DFT results

Q: What does hybrid DFT (HSE06) give for orthorhombic intermetallic Ta5Pt3 (Cmmm, no. 65)?
A: The enthalpy of formation is -0.55 eV per atom.

Q: What does DFT (r2SCAN) give for cubic Rb3PTe4 (I-43m, no. 217)?
A: The enthalpy of formation is -0.75 eV per atom.

Q: What does PET-OMat-S (machine-learned potential) give for rhombohedral Pb4GeSe2Te3 (R3m, no. 160)?
A: The enthalpy of formation is -0.40 eV per atom.

Q: What does hybrid DFT (HSE06) give for orthorhombic intermetallic Hf2AgNi (Amm2, no. 38) (remark: doubtful: it includes the strain energy of another functional's geometry)?
A: The enthalpy of formation is -0.05 eV per atom.

Task: estimate the rev-vdW-DF2 result for cubic intermetallic ScAlRh2 (Fm-3m, no. 225).
Answer: enthalpy of formation -1.09 eV per atom

Task: estimate the r2SCAN-L result for tetragonal LuSbSe (I4/mmm, no. 139).
Answer: enthalpy of formation -1.26 eV per atom

Task: estimate the DFT (r2SCAN) result for NaLaTe2 (P-3m1).
Answer: enthalpy of formation -1.64 eV per atom

Q: What does BEEF-vdW give for trigonal sodium scandium selenide (NaScSe2) (P-3m1, no. 164)?
A: The enthalpy of formation is -1.59 eV per atom.